According to RPBE//rev-vdW-DF2, Al(N(CH3)2)3 adsorbed on Al/Sc-terminated Al3Sc(111) precovered with 7.9 Br per nm² (2.03 nm² cell) (remark: the same calculation in rev-vdW-DF2 missed its lab check on clean surfaces) has an adsorption energy (negative if bound) of 0.44 eV.
At the r2SCAN on HSE06 geometries level, Ga_Zr in monoclinic zirconium dioxide in No. 14 (charge 0, spin 1/2, about C1 symmetry, nucleus: Ga with 6 O at 1.91 to 2.16 Å, part of the defect, 2.16 Å from the atom with the most spin) (remark: a lower, rearranged state exists; the isotropic part lacks core polarization; in a test radical the isotropic part was over 25% off the all-electron value) shows an isotropic ⁶⁹Ga hyperfine coupling a of -42.6 MHz and an axial ⁶⁹Ga hyperfine coupling b (A∥ = a + 2b) of -0.95 MHz.
At the r2SCAN on HSE06 geometries level, N_O–Ge_Al in α-aluminum oxide in No. 167 (charge +1, spin 1/2, about C1 symmetry, nucleus: Al with 5 O at 1.86 to 1.98 Å and 1 N at 1.92 Å, 1.92 Å from the atom with the most spin) shows a quadrupole coupling eQVzz/h of ²⁷Al of -3.98 MHz and a net spin on the atom (in its Voronoi cell) of -0.002 electrons.
At the RPBE at r2SCAN's lattice level, Si_C–P_C in 4H-silicon carbide in No. 186 (4H polytype, charge +1, Cs symmetry, local vibrational mode: the 2nd highest of 3, in a phonon gap) (remark: its lab check passed, but had no case like this) shows a harmonic wavenumber of 667 cm-1.
According to r2SCAN on PBEsol geometries, randomly distributed substitutional Hf on Si sites in NiSi (nickel monosilicide) in No. 62 (12.0 per 100 lattice sites, or 24% of the Si sites) (remark: the lattice partly rebuilt itself on relaxing; a cell changed shape, which a film might not allow; not fully relaxed) has a density of states at the Fermi level of 0.38 states/(eV atom).
According to HSE06 ΔSCF on HSE06+D3(BJ) geometries, an O atom (bonded to 4 Hf at 2.11 to 2.34 Å; 2.4 Å from the defect's centre; 4.7 Å into the amorphous HfO2 from the interface) at an O vacancy (charge +2; 5.2 Å into the amorphous HfO2 from the interface) in a stack of amorphous HfO2/monolayer WS2 stack (remark: atoms' shifts narrowly missed their lab check; one small model of the interface; includes a wider rearrangement of the stack) has a core-level O 1s binding-energy shift (relative to the mean line inside the amorphous HfO2 without the defect) of 1.29 eV.
At the TASK on r2SCAN+rVV10 geometries level, a short-circuited Ru(0001)/wurtzite AlN(0001)/Ru(0001) capacitor (8 cation planes thick, hcp Ru strained to fit the film, abrupt single-domain model, with 1/3 N removed for each outermost cation at its top interface, polarized toward the top interface) (remark: not checked against measurements) shows an out-of-plane electric field in the film (negative if it opposes the polarization) of -15.4 MV/cm.
According to GGA-PBEsol, Pd2Si (palladium silicide) in No. 189 (Fe2P-type structure, in shear on (0001) along [-12-10], other stresses relaxed) has a true shear stress (at 15.2% shear strain) of 11.4 GPa, a true shear stress (at 16.3% shear strain) of 11.4 GPa and a true shear stress (at 17.5% shear strain) of 10.9 GPa.
At the harmonic transition-state theory on rev-vdW-DF2 level, the splitting of adsorbed SiH4 into adsorbed SiH3 and one hydrogen adatom on Si-terminated Mo3Si(110) with silicon predeposited at an areal density of 8.9 atoms/nm² (1.35 nm² cell) (remark: this method missed its lab check on clean surfaces' barriers) shows a log10 of the forward rate constant in s⁻¹ (200 °C) of 6.5, a log10 of the forward rate constant in s⁻¹ (300 °C) of 7.2, a log10 of the forward rate constant in s⁻¹ (400 °C) of 7.8, a log10 of the backward rate constant in s⁻¹ (300 °C, per site at unit coverages) of 1.1 and a log10 of the reaction probability per collision from the gas (300 °C) of -4.1.
According to DD-r2SCAN, Sr on La's site next to interstitial H in rhombohedral LaAlO3 in R-3c (in its lowest form at each charge) (remark: rough, as the host's stress is far from linear; the pair may not be bound; depends on the cell's size; not checked against measurements) has a pressure coefficient of the transition level's height above the valence band (0/-2) of 12 meV/GPa and a pressure coefficient of the transition level's depth below the conduction band (0/-2) of -20 meV/GPa.
According to r2SCAN-D4/SMD//B3LYP-D4, hydrolysis of the Sn–O bond in the SnO2 cluster model Sn(OH)3-OSn(OH)3 by H2O in aqueous solution (4 further explicit waters, in pure water, hydrolysis) (remark: this method missed its lab check; includes the metal's uptake of water; the metal may hold too few waters; forms with a further bridge, which can be much lower, were left out) has a Gibbs energy of the reactant complex relative to the separated reactants (25 °C) of -121.0 kJ/mol, a Gibbs energy of the transition state relative to the separated reactants (Sn-O breaks and H transfer, 25 °C) of -82.4 kJ/mol and a Gibbs energy of the product complex relative to the separated reactants (25 °C) of -96.4 kJ/mol.
At the r2SCAN with half a core hole level, an O atom (neighbours Ga at 1.89 Å (which has 4 O), Ga at 1.91 Å (4 O), Ga at 1.98 Å (4 O); 1.68 Å from the defect) at an O vacancy (charge +2; the missing O was bonded to 1 In and 2 Ga; nearest metals Ga at 1.6 Å, Ga at 2.1 Å, In at 2.3 Å, In at 3.3 Å and Zn at 3.6 Å) in a-InGaZnO4 (cooling rate 270 K/ps) (remark: such values missed their lab check; a learned potential made the glass; includes a lasting rearrangement of the glass) shows a shift of the onset of the O K-edge absorption (relative to the same atom without the defect) of 0.03 eV and a shift of the centroid of the O K-edge absorption (relative to the same atom without the defect) of -0.43 eV.
According to r2SCAN+rVV10, the band of the symmetric Si-C stretch of CH3 bonded to Si (mixed with the symmetric Si-O stretch of O bonded to two Si; one mode per cell) at the reacting site before the step O-SiMe3* + MgCp2 → O-Mg(C5H5)* + Si(C5H5)Me3 (earlier: SiMe3(NMe2) binds at O-H and loses NMe2 as HNMe2) on Q³ α-cristobalite SiO2(101) surface (4.9 SiOH nm⁻²) (1.6 nm² cell) (remark: such values missed their lab check in r2SCAN+rVV10; less sure, as it couples to atoms that were held) has a harmonic wavenumber of 600 cm-1 and a harmonic wavenumber with D in place of H of 545 cm-1.
At the HSE06 on r2SCAN+rVV10 geometries level, tetragonal (P42/nmc) Hf0.5Zr0.5O2 (clamped to the polar phase's (011) plane at -2% biaxial strain, in its own lowest orientation, one quasi-random Hf16Zr16O64 cell) (remark: the same calculation in r2SCAN+rVV10 missed its lab check) shows an energy relative to the polar Pca21 film of 36.8 meV per formula unit.
According to r²SCAN, an O atom (bonded to 3 Ga; 3.15 Å from the defect) at an O vacancy holding one H (charge +1; as H on metal; the missing O was bonded to 2 Ga and 1 Zn; nearest metals Ga at 2.0 Å, Ga at 2.0 Å, Zn at 2.6 Å, Ga at 3.1 Å and Ga at 3.3 Å) in amorphous Ga-Zn oxide (Ga:Zn = 5:1) (remark: such values missed their lab check; a learned potential made the glass) has a quadrupole coupling C_Q of ¹⁷O of 4.32 MHz and a field-gradient asymmetry η of 0.83.
At the RPBE//rev-vdW-DF2 level, MoO2(acetylacetonate)2 adsorbed on Mo(110) with an H precoverage of 4.6 nm⁻² (1.75 nm² cell, acac: acetylacetonate) (remark: the same calculation in rev-vdW-DF2 missed its lab check on clean surfaces; an adsorbed state may be short-lived) shows a change in adsorption energy from the clean surface (positive if weaker) of 0.13 eV.
At the BEEF-vdW on rescaled rev-vdW-DF2 geometries level, atomic H on the N-terminated ε-TaN(10-11) surface (1.2 H atoms/nm², most stable site) (remark: the same calculation in rev-vdW-DF2 missed its lab check on pure metals) shows an adsorption energy (H taken from gaseous ½ H2, negative if exothermic) of -0.83 eV.
According to ωB97M(2) with measured sublimation enthalpies, the reaction Cu(acac)2(g) + 1/2 (CH3)2NNH2(g) → Cu(s) + 4/3 Hacac(g) + 2/3 CH3CCH(g) + 2/3 CH2CO(g) + 1/2 CH2NH(g) + 1/2 HCN(g) + 2/3 H2O(g) (Hacac: acetylacetone (enol), acac: acetylacetonate) (remark: the same calculation in ωB97M-V missed its lab check) has a reaction enthalpy at 298 K of 1.81 eV.
According to r²SCAN, a Ga atom (bonded to 4 O; 3.26 Å from the defect) at an O vacancy with two H 3.5 and 4.1 Å away (charge 0; as two H on metals; the missing O was bonded to 1 In and 2 Ga; the metals nearest to the vacant site are Ga at 2.0 Å, In at 2.0 Å, Ga at 2.3 Å, In at 3.0 Å and In at 3.5 Å) in amorphous oxide of In and Ga in the atomic ratio 1:2 (remark: not checked against measurements; a learned potential made the glass; with the core hole its sign may differ) has an initial-state Ga 1s binding-energy shift (relative to its element's mean in the defect-free film) of 0.32 eV and an initial-state Ga 1s binding-energy shift (relative to the same atom without the defect) of 0.04 eV.
At the optB88-vdW//rev-vdW-DF2 level, CHCHCHCHCH* → CHCHCHCHC* + H* on the Si-terminated Mo5Si3(110) surface (remark: the same calculation in rev-vdW-DF2 missed its lab check) shows an activation barrier from the adsorbed reactant of 1.00 eV.
At the harmonic transition-state theory on RPBE//rev-vdW-DF2 level, the reaction CHCCHCCHC* → CHCCHCCH* + C* on Rh(100) (remark: the barrier may be too low, as DFT didn't follow the whole path) shows a log10 of the forward rate constant in s⁻¹ (200 °C) of 2.5, a log10 of the forward rate constant in s⁻¹ (300 °C) of 4.4, a log10 of the forward rate constant in s⁻¹ (400 °C) of 5.7 and a log10 of the backward rate constant in s⁻¹ (300 °C, per site at unit coverages) of 1.9.
According to r²SCAN, F_O–Ba_Hf in m-hafnia (on the O site with 3 Hf neighbours at a mean 2.08 Å, net spin 1 μB at charge -2 and 0 μB at charge -3) (remark: it has rearranged away from the named sites; one charge is never the lowest (negative U); one charge would lose its carrier to a band; such barriers missed their lab check, and real ones can be far lower) has a classical capture barrier from the configuration-coordinate curves (electron capture at charge -2) of 0.24 eV and a Marcus capture barrier (electron capture at charge -2) of 0.24 eV.
According to r²SCAN, V_Si–B_Ge in zinc-blende SiGe (an ordered alloy, charge +1, C3v symmetry, local vibrational mode: the 2nd highest of 4, mostly of atoms other than the defect's B, degenerate, in a phonon gap) (remark: its lab check passed, but had no case like this) has a harmonic wavenumber of 329 cm-1 and a harmonic wavenumber (64-site cell, one k-point) of 330 cm-1.
According to LAK on r2SCAN geometries, Mg-doped AlSb (F-43m, 5.4×10²⁰ cm⁻³, 3.12% of Al sites substituted) (periodic array of neutral dopants, at the undoped r2SCAN+rVV10 lattice, no spin-orbit coupling) (remark: not checked against measurements) has a Fermi level below the valence band edge (undoped host with as many holes in jellium) of 0.180 eV.
According to r²SCAN, P-4m2 Si3Ge with 3.8×10²⁰ In atoms/cm³ occupying 3.12% of the Ge positions (ordered alloy, periodic array of neutral dopants, at the undoped r2SCAN lattice) (remark: not checked against measurements) has a mean linear lattice strain if the cell were freed of 0.126 %, a lattice strain along c if the cell were freed of 0.192 %, a lattice strain perpendicular to c if the cell were freed of 0.093 %, a linear lattice strain per dopant density of 3.34 Å³ and a calculated change in the band gap from the dopants' lattice strain alone of 0.003 eV.
At the HSE level, S_Si in Si (silicon) (neutral) (remark: rough, as its electronic state depends on the k-points) shows a distance from S to Si (the 4 nearest Si) of 2.45 Å.
At the HSE level, K_Ga in beta-gallium(III) oxide (charge +2, spin 2, on the Ga site with 4 O at a mean 1.84 Å, about C1 symmetry, nucleus: O with 3 Ga at 1.86 to 2.01 Å, 5.29 Å from the atom with the most spin) (remark: a lower, rearranged state exists; the ground state is unsure) shows a net p spin on the atom (in its PAW sphere) of 0.312 electrons.
According to r2SCAN+rVV10, the reaction Zr(OCH3)2* + F* + Si(CH3)3(OCH3)(g) → Zr(OCH3)3* + SiF(CH3)3(g) at a top Zr atom (originally bonded to 6 F) on beta-ZrF4 (-111) (1.80 nm² cell) (remark: not checked against measurements; a state may be metastable) has a reaction energy of the ligand's uptake of -0.14 eV.
At the HISS + one-dimensional multiphonon theory with HSE06 coupling level, V_Zn–In_Zn in ZnO (zinc oxide) (net spin 2 μB at charge +1 and 1 μB at charge 0) (remark: from an extrapolated curve; other routes probably dominate; such values missed their lab check badly, and real capture can be far faster) shows a direct multiphonon capture cross-section at 300 K (electron capture at charge +1) of 3e-20 cm².
At the HSE06-D3(BJ)//r2SCAN+rVV10 level, the etch step *Ta + *OH + HF(g) → *Ta-F + H2O(g) (HF turning OH into H2O) on amorphous Ta2O5 surface with a coverage of 4.7 OH/nm² (at a site with one Ta that starts bonded to O at 1.90, O at 1.90, O at 1.90, O at 2.04, O at 2.09 and O at 2.10 Å, 1.27 nm² cell) (remark: one patch of a glass that a learned potential made; the saddle covers only a later part of the step; the surface is metastable, as it has a lower form) shows a calculated gap of the thin slab with its surface states (at the transition state) of 4.78 eV.
At the one-shot HSE06 on r2SCAN+rVV10 orbitals and geometries level, a vacuum-separated Hf0.5Zr0.5O2 (010) slab containing 4 cation planes and constructed from the non-centrosymmetric orthorhombic structure (space group Pca2_1) (polar axis c, Hf and Zr in alternate planes, with 2 H2O taken up on each face per 27 Å² cell) (remark: not checked against measurements; the bare film is only metastable; sensitive to the arrangement of H) shows a change in ionisation energy from the bare film (from the bulk band edge, mean of both faces) of -0.49 eV.
At the r2SCAN+rVV10 level, polar orthorhombic (Pca21) ZrO2 with Sc on 6.25% of the cation sites and Cl on 3.12% of the anion sites (stress-free, one quasi-random Zr30Sc2O62Cl2 cell) shows a volume per cation site of 34.39 Å³ and a mean polar displacement of the anions from their fluorite sites of 0.299 Å.